DFT results

## Al3BN2As2 [Cm]
HSE06 hybrid DFT results
average volume per atom: 13.9 A^3/atom

## Cu2HgSnS2Se2 [Fmm2]
DFT (PBEsol) results
average volume per atom: 22.4 A^3/atom

## Li3TaSSe3 [R3m]
HSE06 hybrid DFT results
average volume per atom: 30.4 A^3/atom

## Cs2BaMnBr6 [P-3m1]
HSE06 hybrid DFT results
average volume per atom: 43.2 A^3/atom